First-principles data

crystal; space group; method; binding energy of the lowest Q = 0 exciton [eV]; n_BSE(589 nm)
hexagonal lithium aluminum disulfide; P63/mmc; G0W0+BSE; 0.364; 2.351